Simulation summary

With HSE06 on r2SCAN geometries, we obtain for an O atom (bonded to 3 In and 1 Ga; 2.50 Å from the defect) at interstitial H (charge -1; as H on metal; nearest metals Ga at 1.6 Å, Zn at 2.4 Å, Zn at 2.4 Å, Zn at 2.8 Å and In at 3.0 Å) in amorphous InGaZnO4 of low density (5.24 g/cm³) (remark: such values missed their lab check; a learned potential made the glass; usually not the lowest form at this charge) a C_Q(¹⁷O) of -1.57 MHz.